{"formula": "bare Mo(110) surface", "case": "surface Mo atom (bonded to H and 10 Mo, and to 2 C of the adsorbate; 0.2 Å above the adsorbate-free surface's top heavy atom) beside intact adsorbed (benzene)(1,3-cyclohexadiene)ruthenium, surface coverage 0.89 nm⁻²", "xc": "PBEsol ΔSCF on r²SCAN+rVV10 geometries", "remark": "its lab check passed, but had no case like this; partly dissociated, with a bond stretched by over 18%", "core-level Mo 3d5/2 binding energy (from the Fermi level, calibrated to one measured line) [eV]": 228.06, "core-level Mo 3d5/2 binding-energy shift (relative to the substrate's own line) [eV]": 0.16}
{"formula": "hydrogen interstitial defect in a-In-W-O, In/W = 14/1", "case": "156-atom cell, configuration 1, Fermi energy at the conduction band edge, ½H₂ reference", "xc": "HISS", "remark": "a learned potential made the glass; not checked against measurements; includes a lasting rearrangement of the glass", "formation energy at the most stable site (charge -1, as a hydroxyl beside two trapped electrons) [eV]": 0.30}
{"formula": "gas-phase abstraction Ru(cymene)(chd) + OH → Ru(cyclo[C(CH(CH3)2)CHCHC(CH2)CHCH])(chd) + H2O", "case": "chd: 1,3-cyclohexadiene, cymene: p-cymene", "xc": "transition-state theory with Eckart tunneling on r²SCAN-D4//ωB97X-D3(BJ)", "remark": "not checked against measurements; overstated, as the saddle lies below the reactants", "log10 of the rate constant in cm³ molecule⁻¹ s⁻¹ (100 °C, high-pressure limit)": -9.3, "log10 of the rate constant in cm³ molecule⁻¹ s⁻¹ (200 °C, high-pressure limit)": -9.2, "log10 of the rate constant in cm³ molecule⁻¹ s⁻¹ (300 °C, high-pressure limit)": -9.2, "log10 of the rate constant in cm³ molecule⁻¹ s⁻¹ (400 °C, high-pressure limit)": -9.1}
{"formula": "amorphous phase of InGaZnO₄ (3 K/ps quench)", "case": "O atom (bonded to 2 In, 1 Ga and 1 Zn at 1.88 to 2.25 Å), pristine structure from quench run 4", "xc": "LAK on r²SCAN geometries", "remark": "such values missed their lab check; a learned potential made the glass", "quadrupole coupling C_Q of ¹⁷O [MHz]": 1.99}
{"formula": "a-HfO₂ with an OH site density of 6.7 sites/nm²", "case": "reaction O-H* + HfI4 → O-HfI3* + HI at a full inhibitor layer of acetylacetone (enol) (bound by Hacac + OH* → C5H7O2* + H2O; 3.3 per nm²), less one molecule per cell,, slab cell with a surface area of 1.19 nm²", "xc": "r²SCAN+rVV10", "remark": "not checked against measurements; one patch of a glass that a learned potential made", "reaction energy (from the separated reactants to the adsorbed products) [eV]": -1.65}
{"formula": "wurtzite Al₀.₆₇Sc₀.₃₃N doped with Hf (6.25% of cation sites), charge-compensated by cation vacancies (2.08% of cation sites)", "case": "zero stress, one Al₂₈Sc₁₆Hf₃N₄₈ special quasirandom structure (SQS)", "xc": "r²SCAN+rVV10", "mean Born effective charge of Al (perpendicular to c) [e]": 2.67, "mean Born effective charge of Al (along c) [e]": 2.78, "mean Born effective charge of Sc (perpendicular to c) [e]": 3.02, "mean Born effective charge of Sc (along c) [e]": 3.33, "mean Born effective charge of Hf (perpendicular to c) [e]": 3.53, "mean Born effective charge of Hf (along c) [e]": 4.34}
{"formula": "isolated neutral Be–Rh atom pair", "case": "zero of energy at infinitely separated atoms, lowest electronic state obtained", "xc": "scalar-relativistic ωB97M-V", "remark": "not checked against measurements", "interaction energy (0.9 Å apart) [eV]": 45.99, "interaction energy (1 Å apart) [eV]": 26.98, "interaction energy (1.1 Å apart) [eV]": 15.65, "interaction energy (1.2 Å apart) [eV]": 8.868, "interaction energy (1.3 Å apart) [eV]": 4.421, "interaction energy (1.4 Å apart) [eV]": 1.466}
{"formula": "gas-phase reaction P(NEtMe)3 → P(NHMe)(NEtMe)2 + C2H4", "xc": "transition-state theory on PBE0-D3(BJ)", "remark": "not checked against measurements", "log10 of the high-pressure rate constant in s⁻¹ (200 °C)": -17.0, "log10 of the high-pressure rate constant in s⁻¹ (300 °C)": -11.7, "log10 of the high-pressure rate constant in s⁻¹ (400 °C)": -8.0}